DFT results

formula  system  method  remark  decadic logarithm of the rate of passage over the barrier (s⁻¹ per empty site) starting from gas at 1 Torr and 100 °C  decadic logarithm of the rate of passage over the barrier (s⁻¹ per empty site) starting from gas at 1 Torr and 200 °C  decadic logarithm of the rate of passage over the barrier (s⁻¹ per empty site) starting from gas at 1 Torr and 300 °C  decadic logarithm of the rate of passage over the barrier (s⁻¹ per empty site) starting from gas at 1 Torr and 400 °C  log10(kf/s⁻¹) at 100 °C starting from the adsorbed pre-reaction complex  log10(kf/s⁻¹) at 200 °C starting from the adsorbed pre-reaction complex
α-cristobalite SiO2(101) with 4.9 single silanols per nm²  reaction O-ZrCl(OH)2* + H2O → O-Zr(OH)3* + HCl (co-reactant's ligand exchange; following O-H* + ZrCl4 → O-ZrCl3* + HCl and then O-ZrCl3* + H2O → O-ZrCl2(OH)* + HCl and then O-ZrCl2(OH)* + H2O → O-ZrCl(OH)2* + HCl; the grafted Zr is bonded to one O and one OH of the surface), 1.63 nm² cell  transition-state theory on rev-vdW-DF2//r2SCAN+rVV10  r2SCAN+rVV10 missed its lab check on barriers; the products lie above the transition state; the saddle may be that of another motion  2.5  2.6  2.7  2.8  4.3  6.0